Calculated properties

| Crystal | Space group | Functional | Remark | Mixing enthalpy with respect to Fm-3m Fe9Se8 and Fm-3m Fe9S8 [meV atom⁻¹] |
|---|---|---|---|---|
| Fe9Se2S6 | I4/mmm | SevenNet-l3i5 (machine-learned potential) | doubtful: the cell and its end members may not have kept one structure | -5.567 |